Computed values

Calculations on monoclinic Hf3ScS6 [C2/m, No. 12] (start: r²SCAN) with G0W0 from r²SCAN yield a τe at 2 eV (G₀W₀) of 3.4 fs, a G0W0 electron inelastic scattering length at 2 eV of 0.8 nm and a G0W0 electron inelastic scattering length at 5 eV of 0.5 nm.
Calculations on tetragonal zirconium sesquioxide [P-4m2, No. 115] with r2SCAN yield a volume per atom of 11.3 Å^3/atom.
With r2SCAN, we obtain for cubic molybdenum trioxide [I23, No. 197] a formation enthalpy of -2.07 eV per atom. When MoO3 (orthorhombic, Pnma) is measured, the formation enthalpy is -745.17 kJ/mol, or -1.9308 eV/atom (298.15 K, combustion calorimetry).
With r2SCAN, we obtain for hexagonal NiSmP [P63/mmc, No. 194] a minimum over directions of the r2SCAN phonon-limited resistivity ρ at 300 K of 33.46 micro-ohm cm.
Calculations on rhombohedral Lu3Se2S2 [R-3m, No. 166] with a learned potential, on a structure that the potential relaxed and DFT didn't yield an equilibrium volume V0 from ML force field relaxation only (no DFT relaxation) of 23.28 Å^3/atom, an E_f (MLIP energy and geometry, not DFT-relaxed) of -2.071 eV per atom and a MLP-predicted formation energy with respect to competing phases for a structure relaxed by the MLP only, without DFT of 134 meV/atom.
Calculations on MoRuGe [F-43m] with r2SCAN yield a modulus of rigidity (G) of 75 GPa and a tensile modulus of 202 GPa.
Calculations on tetragonal HfScN2 [I41/amd, No. 141] with r2SCAN yield a minimum over directions of the r2SCAN phonon-limited resistivity ρ at 300 K of 10.67 micro-ohm cm, a r2SCAN electrical resistivity anisotropy ratio (max/min) of 1.17, a ρph(77 K) from Ziman's formula with r2SCAN of 0.78 micro-ohm cm, a phonon-limited temperature coefficient of resistivity α (r2SCAN, 300 K) of 0.476 % per K, a Drude momentum relaxation time at T = 300 K calculated with r²SCAN of 9.5 fs and a ħω_p (r²SCAN) of 6.78 eV.
With r2SCAN, we obtain for a (130) slab of tetragonal Al4FeN5 [I-4, No. 82] an E_surf of 2.71 J/m^2.